Crystal; System; Functional; Remark; ΔE_rxn (vs. free molecule + empty glass, negative = favourable) [eV]
borophosphosilicate glass with three B and two P to 14 Si (modelled as Si28B6P4O75); reaction P=O + HF → P(F)-OH of one molecule with one P=O bond, at one 1.45 Å bond picked as typical, with the attacked P bonded to O at 1.45, O at 1.57, O at 1.57 and O at 1.58 Å, and the double bond's O to P at 1.45 Å, the 1st of 2 such; PBE0-D3(BJ) on r2SCAN+rVV10 geometries; "the same calculation in r2SCAN+rVV10 missed its lab check on reaction energies; the glass is a bond-switching model"; -0.08